When HfTi2In in P4/mmm is calculated with optB88-vdW (remark: doubtful), the ⟨vF⟩ is 2.143 10⁵ m/s.

When CuCo₂W in I4/mmm is calculated with HSE06, the ⟨vF⟩ is 5.599 10⁵ m/s.

We ran PBEsol on CsCl-type FeSi and found that its ⟨vF⟩ is 1.659 10⁵ m/s.

When Ga₂AgHf in P4/mmm (on the lattice of NbAgGa2) is calculated with HSE06 (remark: doubtful), the ⟨vF⟩ is 8.985 10⁵ m/s.

When CdCuZn2 in P4/mmm (on the lattice of AgCuZn2) is calculated with LDA (remark: doubtful), the ⟨vF⟩ is 14.11 10⁵ m/s.

When L12 Pt3Ag in Pm-3m (+0.8% biaxial strain in the (001) plane) is calculated with r2SCAN, the ⟨vF⟩ is 4.353 10⁵ m/s, the E_strain is 1.237 meV per atom and the average of the two in-plane principal stresses (tension taken as positive) is 1.443 GPa.

When CuAg in P4/nmm (on the lattice of RhCu) is calculated with r2SCAN (remark: doubtful), the ⟨vF⟩ is 10.65 10⁵ m/s.

We ran LDA on ZnZr₃ in Pmmm (remark: doubtful) and found that its ⟨vF⟩ is 2.853 10⁵ m/s.

We ran LAK on SnPtPd₂ in P4/mmm (-3% biaxial strain in the (001) plane) and found that its ⟨vF⟩ is 2.752 10⁵ m/s, its E_strain is 22.37 meV per atom and its average of the two in-plane principal stresses (tension taken as positive) is -7.896 GPa.

When GaYGe₂ in P4/mmm is calculated with MS-B86bl (remark: doubtful), the ⟨vF⟩ is 7.782 10⁵ m/s.

We ran PBEsol on hcp Co in P6₃/mmc (-1% uniaxial strain along [1-100]) (remark: doubtful) and found that its ⟨vF⟩ is 3.470 10⁵ m/s.

We ran BEEF-vdW on Pd₂ZrLa in P4/mmm (remark: doubtful) and found that its ⟨vF⟩ is 3.323 10⁵ m/s.

We ran LDA on fcc Zn (remark: doubtful) and found that its ⟨vF⟩ is 13.61 10⁵ m/s and its energy relative to hcp is 38.98 meV per atom.

We ran LDA (VWN)+SOC on AlCdPt₂ in P4/mmm (remark: doubtful) and found that its ⟨vF⟩ is 6.461 10⁵ m/s.

When In in R-3m is calculated with vdW-DF-C09 (remark: doubtful), the ⟨vF⟩ is 11.09 10⁵ m/s.

We ran r2SCAN on InAgTe₂ in R-3m (on the lattice of AgBiTe2) and found that its ⟨vF⟩ is 5.137 10⁵ m/s.